Computed values

When PbFe₆Si (P4/mmm) is calculated with DFT-PBEsol, the ρ is 9.752 g/cm3, the average distance from each atom to its closest neighbor is 2.462 angstrom, the lattice parameter a is 3.921 angstrom, the cell parameter along the c axis is 6.318 angstrom and the average Pb-site bond length (14 nearest neighbors) is 2.752 angstrom.

We ran DFT-r2SCAN on GaAl₂RuMn₂ (I4mm) and found that its ρ is 6.795 g/cm3, its average distance from each atom to its closest neighbor is 2.576 angstrom, its lattice parameter a is 4.335 angstrom, its cell parameter along the c axis is 17.41 angstrom, its mean interatomic distance between aluminum and its 8 nearest neighbouring atoms is 2.611 angstrom and its mean interatomic distance between gallium and its 8 nearest neighbouring atoms is 2.605 angstrom.

When Bi₄Ga₃InS₄ (P1) is calculated with r²SCAN+D3(BJ), the ρ is 6.398 g/cm3, the average distance from each atom to its closest neighbor is 2.507 angstrom, the lattice parameter a is 6.377 angstrom, the unit cell dimension b is 7.869 angstrom, the cell parameter along the c axis is 7.943 angstrom and the mean interatomic distance between indium and its 4 nearest neighbouring atoms is 2.642 angstrom.

When SnMoTe4 (Cm) is calculated with r²SCAN+rVV10, the ρ is 7.042 g/cm3, the average distance from each atom to its closest neighbor is 2.770 angstrom, the lattice parameter a is 13.02 angstrom, the unit cell dimension b is 3.707 angstrom, the cell parameter along the c axis is 7.257 angstrom and the lattice parameter β (conventional cell) is 102.5 °.

We ran DFT-r2SCAN on CoZr₂Si₂ (Immm) and found that its ρ is 6.253 g/cm3, its average distance from each atom to its closest neighbor is 2.479 angstrom, its lattice parameter a is 3.672 angstrom, its unit cell dimension b is 5.187 angstrom, its cell parameter along the c axis is 8.297 angstrom and its average Co-site bond length (4 nearest neighbors) is 2.275 angstrom.

When GaAl₂Ag₃Sc₃Li₃ (Imm2) is calculated with DFT-r2SCAN, the ρ is 4.993 g/cm3, the average distance from each atom to its closest neighbor is 2.770 angstrom, the lattice parameter a is 4.555 angstrom, the unit cell dimension b is 13.67 angstrom, the cell parameter along the c axis is 6.443 angstrom and the mean interatomic distance between aluminum and its 8 nearest neighbouring atoms is 2.789 angstrom.

We ran DFT-r2SCAN on SnPd₅ (C2/m) and found that its ρ is 11.55 g/cm3, its average distance from each atom to its closest neighbor is 2.787 angstrom, its lattice parameter a is 4.849 angstrom, its unit cell dimension b is 8.474 angstrom, its cell parameter along the c axis is 4.807 angstrom and its lattice parameter β (conventional cell) is 108.6 °.

When SrO₂ (Immm) is calculated with DFT-HSE06, the ρ is 4.322 g/cm3, the average distance from each atom to its closest neighbor is 1.841 angstrom, the lattice parameter a is 4.209 angstrom, the unit cell dimension b is 4.450 angstrom, the cell parameter along the c axis is 4.907 angstrom and the average Sr-site bond length (8 nearest neighbors) is 2.569 angstrom. In experiments on SrO2 (I4/mmm), the density is 4.78 g/cm³.